Calculated properties

NaYbS2 (space group R-3m); r2SCAN meta-GGA; modulus of elasticity in shear: 31.1 GPa; Young's modulus: 77 GPa